First-principles data

When cubic As1 Ca2 O6 Sc1 in Fm-3m is calculated with SevenNet-0 (machine-learned potential), the Hill shear modulus is 74.02 GPa, the VRH-averaged elastic modulus E is 194.9 GPa, the C11 is 314.8 GPa, the C12 is 107.9 GPa, the C44 is 59.01 GPa and the ν (Hill average) is 0.316.
We ran PET-MAD-S 1.6+D3(BJ) (machine-learned potential) on Ba2SrMgS4 in P2/m and found that its Hill shear modulus is 29.64 GPa, its VRH-averaged elastic modulus E is 75.08 GPa, its ν (Hill average) is 0.267, its vL (polycrystal) is 4.861 km s⁻¹, its polycrystalline transverse sound velocity is 2.742 km s⁻¹ and its Debye temperature from elastic constants is 302.3 K.